{"formula": "a-Y₀.₇P₀.₃O₁.₈/monolayer WSe₂ heterojunction", "xc": "r²SCAN", "remark": "a learned potential made the glass; this method failed its lab check", "dielectric film density [g/cm3]": 4.245, "relative permittivity of the insulating film at optical frequencies": 3.169}